DFT results

ThHfPd6 (space group P63/mmc) was studied in r²SCAN, where its theoretical density equals 12.70 g cm⁻³, its average distance from each atom to its closest neighbor equals 2.825 Å, its a equals 5.751 Å, its cell length c equals 9.580 Å, its average bond length from Th to its 12 closest atoms equals 2.917 Å and its average bond length from Hf to its 12 closest atoms equals 2.895 Å.